Task: estimate the DD-PBE0 on HSE06 geometries result for a Zr monovacancy in monoclinic zirconium dioxide (charge -3, spin 1/2, about C1 symmetry, nucleus: Zr with 7 O at 2.07 to 2.25 Å, 3.2 Å from the atom with the most spin) (remark: this charge is never the stable one; the isotropic part is numerically unsure by about 3 MHz; the isotropic part lacks core polarization).
Answer: isotropic ⁹¹Zr HFCC 2.16 MHz